Task: estimate the r²SCAN+rVV10 result for a surface Al atom (bonded to 4 O, and to Cl of the adsorbate; 1.0 Å below the adsorbate-free surface's top heavy atom) beside reacted ZrCl4 (split into Cl3Zr (on Al and O) and Cl (on Al)) on clean amorphous Al₂O₃ surface (coverage = 0.90/nm2) (remark: one small patch, and a learned potential made the glass; other products may be lower).
Answer: shortest Al–O bond length 1.80 Å, longest Al–O bond length 1.91 Å and interatomic distance of the Al-Cl bond (substrate to adsorbate) 2.22 Å